Simulation summary

neighboring F–Sr pair in HfO2 with F in fourfold coordination at Δμ(O) = −1.6 eV
functional: VASP (HSE06 single points, Freysoldt)
optical trap depth of the first electron: 0.000 eV

threefold vacancy beside Ge in ZrO2 at Δμ(O) = −3 eV
functional: our DFT code (r2SCAN, Freysoldt)
optical trap depth of the first electron: 3.18 eV
correlation energy (U): -0.468 eV
binding energy (BE): 0.496 eV